Simulation summary

amorphous In-Ga mixed oxide with a molar In-to-Ga ratio of 1:2, Ga atom (bonded to 4 O; 3.94 Å from the defect) at interstitial H (charge +1; as a hydroxyl; nearest metals Ga at 2.2 Å, Ga at 2.4 Å, Ga at 2.7 Å, Ga at 2.7 Å and Ga at 2.8 Å)
functional: r²SCAN
remark: not checked against measurements; a learned potential made the glass; includes a lasting rearrangement of the glass; without the cell's charged background, about 0.2 eV higher per unit of positive charge; with the core hole its sign may differ
Ga 1s XPS binding energy shift (initial-state approximation) referenced to the mean of all Ga sites in the defect-free film: 0.40 eV
initial-state Ga 1s core-level shift (CLS) from the same atom's binding energy in the pristine structure: 0.05 eV

monoclinic HfO2 (P21/c, no. 14), Al–Si defect pair (Al(Hf)–Si(Hf)), charge 0, spin 1/2, about C1 symmetry, nucleus: Si with 4 O at 1.64 to 1.66 Å, part of the defect, 2.87 Å from the atom with the most spin
functional: HSE
remark: a lower, rearranged state exists
integrated spin magnetization in the atom's Voronoi volume: -0.006 electrons
site-projected net spin of s character (PAW sphere): -0.002 electrons
atomic p spin population ρp (PAW sphere): -0.004 electrons
integrated d spin density inside the atomic PAW sphere: 0.001 electrons

non-crystalline In–Ga–Zn oxide with [In]:[Ga]:[Zn] = 1:3:6, Ga atom (bonded to 4 O at 1.82 to 1.91 Å), defect-free, quenched sample 8
functional: HSE06 on r2SCAN geometries
remark: such values missed their lab check; a learned potential made the glass
⁷¹Ga C_Q: 16.7 MHz

CH2CHC adsorbed on Al-terminated Ni2Al3(10-11)
functional: optB88-vdW//rev-vdW-DF2
remark: the same calculation in rev-vdW-DF2 missed its lab check
formation energy referenced to gas-phase CH4 and H2: 2.57 eV

TiN(100) surface, no adsorbates or surface termination groups, reaction InMe3 → InMe2* + Me* (dissociative adsorption), 1.16 nm² cell
functional: rev-vdW-DF2//r2SCAN+rVV10
remark: not checked against measurements
reactant adsorption energy (negative if bound): -1.13 eV
reaction energy relative to the separated reactants: -0.56 eV
best-site reaction energy, separated reactants to product (best of the sites found): -0.76 eV

amorphous In-Ga oxide (In:Ga = 1:5), O atom (bonded to 3 Ga; 2.42 Å from the defect) (the higher in coupling of 2 such) at an O vacancy with two H 4.2 and 7.2 Å away (charge +2; as one H on metal and a hydroxyl; the missing O was bonded to 3 Ga; the metals nearest to the vacant site are Ga at 1.9 Å, Ga at 2.2 Å, Ga at 2.3 Å, Ga at 3.0 Å and Ga at 3.0 Å)
functional: r²SCAN
remark: such values missed their lab check; a learned potential made the glass
¹⁷O quadrupole coupling constant (C_Q): 5.73 MHz
ηQ: 0.37

cubic diamond (C), Ba on a lattice site, charge -2, no free-carrier scattering, 1e20 defects/cm³
functional: r2SCAN + T-matrix and Boltzmann transport
remark: this method missed its lab check on dopants that give free carriers
phonon heat conductivity at a temperature of 200 K: 481 W/(m K)
phonon heat conductivity at a temperature of 400 K: 352 W/(m K)
phonon heat conductivity at a temperature of 600 K: 323 W/(m K)

monoclinic ZrO2, Hf–La defect pair (Hf(Zr)–La(Zr)), charge 0, spin 1/2, about C1 symmetry, nucleus: O with 1 Hf at 2.04 Å, 1 O at 2.11 Å, 1 Zr at 2.12 Å and 1 La at 2.38 Å, with the most spin
functional: HSE
remark: a lower, rearranged state exists
¹⁷O HFC principal value Aii (lowest in magnitude): 21.0 MHz
¹⁷O HFC principal value Aii (second largest in magnitude): 22.5 MHz
largest-magnitude principal value of the ¹⁷O hyperfine tensor: -215 MHz
core contribution to the ¹⁷O Fermi contact term: 67.8 MHz

reaction Ni(iPr-dad)2* → Ni(CH3CH(CH3)NCHCHNC(CH3)CH3)(iPr-dad)* + H* on Ni/Si-terminated NiSi(111) precovered with 3.9 Cl per nm², 1.54 nm² cell, iPr-dad: 1,4-diisopropyl-1,4-diazabutadiene
functional: rev-vdW-DF2
remark: this method missed its lab check on clean surfaces' barriers; the layer rearranges into a higher form than its reference, and a lower one may exist; the search may have missed a lower arrangement of the layer; any barrier to entering the layer is left out
apparent activation energy relative to the gas-phase reactant: -0.77 eV

amorphous Ga-Zn oxide (Ga:Zn = 1:2), O atom (neighbours Ga at 1.81 Å (which has 4 O), Zn at 1.94 Å (4 O), Zn at 2.02 Å (4 O), Zn at 2.21 Å (4 O)), defect-free, quenched sample 4, 1 eV broadening, energy scale calibrated to ZnO's measured peak
functional: r2SCAN with a full core hole
remark: not checked against measurements; a learned potential made the glass
O K-edge absorption cross section at the 1st of 3 peaks: 1.05 Mb
σ_peak (O K-edge, 2nd of 3 peaks): 0.97 Mb
absolute height of the 3rd of 3 oxygen K-edge absorption peaks: 0.65 Mb

am-In2O3, O atom (bonded to 3 In; 3.80 Å from the defect) at an O vacancy with one H 2.5 Å away (charge -1; as H on metal; the missing O was bonded to 3 In; the metals nearest to the vacant site are In at 1.7 Å, In at 2.0 Å, In at 2.5 Å, In at 3.3 Å and In at 4.0 Å)
functional: HSE06 on r2SCAN geometries
remark: such values missed their lab check; a learned potential made the glass; it may ionize in a larger cell; metals trap two of the electrons, and in HSE06 such forms are almost never as stable as charge +1
¹⁷O quadrupole coupling constant (C_Q): 4.65 MHz

Ag-segregated Ru(0001)/TaN(0001) coincidence interface, with TaN in the WC prototype and N-terminated, one solute atom per 1.01 nm², matched at 16:13 surface cells, rotated by 13.9°, TaN strained by 2.2% and 2.2%
functional: RPBE
remark: the same calculation in r2SCAN missed its lab check; an idealized interface, with no sites tried inside the TaN; the fracture surfaces are metastable
Rice-Wang change in work of separation per solute atom, solute on the TaN fracture surface (negative if embrittling): -0.93 eV

(110) face of In0.5Ga0.5As with no adsorbed species, recoil ejection of Ga from the surface, kick 25° from the outward normal at a random open azimuth to the Ga atom, which has 3 Ga-As bonds to the surface and lies 0.84 Å below the highest atom, 1.46 nm² cell at 0 K, one trajectory after a recoil of 7.027 eV
functional: r2SCAN molecular dynamics
upward displacement of the Ga atom at 13.35 fs: 0.52 angstrom
upward displacement of the Ga atom at 26.7 fs: 1.01 angstrom
upward displacement of the Ga atom at 44.28 fs: 1.57 angstrom
upward displacement of the Ga atom at 60.37 fs: 2.05 angstrom
upward displacement of the Ga atom at 77.48 fs: 2.52 angstrom
upward displacement of the Ga atom at 99.28 fs: 3.07 angstrom

Cl diffusion along the coincidence interface of W(001) with TiN(001), matched at 8:9 surface cells, rotated by 45°, TiN strained by -0.2% and -0.2%
functional: GGA-PBEsol
remark: the same calculation in r2SCAN missed its lab check; an idealized interface; may depend on the cell's width
[-100] diffusion activation energy, migration plus any defect formation: 2.72 eV
change in diffusion activation energy from bulk to boundary (direction of lowest activation energy): -1.30 eV
ΔQ + E_seg for the direction of lowest activation energy, with ΔQ = Qgb − Q_bulk: -5.02 eV

8-formula-unit CaTiO3 perovskite supercell with 3 Nd substituted for Ca and 3 Al for Ti, one quasi-random cell, stress-free, space group P1, pseudocubic axes a ≤ b ≤ c, single domain at 0 K and fixed strain
functional: r2SCAN+rVV10 with PBEsol's Born charges and ε∞
remark: this method missed its lab check; the perovskite cell's tilts and polarity may come from its cation order; the cell is polar, so this may be a frozen ferroelectric's response; r2SCAN+rVV10 overestimates undoped CaTiO3's permittivity
minimum principal static relative permittivity: 38.4
middle principal value of the diagonalised static permittivity tensor: 60.5
largest principal zero-frequency dielectric constant: 69.6

4H-SiC, Mg–vacancy defect pair (Mg(Si)–Vac(C)), 4H polytype, charge -2, Cs symmetry, local vibrational mode: the 3rd highest of 3, mostly of atoms other than the defect's Mg, in a phonon gap
functional: r²SCAN
remark: its lab check passed, but had no case like this
harmonic wavenumber shift Δν̃ of the ²⁶Mg-labelled defect relative to the ²⁴Mg defect: -0.6 cm^-1
Δν_harm (¹²C→¹³C, one C at 2.16 Å from defect Mg): -11.0 cm^-1